[MS-PBEl] scandium arsenide (Sc2As) (P-62m): density of states within about 0.2 eV of the Fermi level = 1.114 states/eV per atom